Simulation summary

HSE06 predicts that neutral V<sub>Zn</sub> (site 4 of 5) in Y<sub>2</sub>NiZn<sub>7</sub> [P-4m2] (30-atom supercell, referenced to the pure elements) (remark: doubtful: it includes the strain energy of another functional's geometry) has a ΔE<sub>f</sub> of 0.4 eV.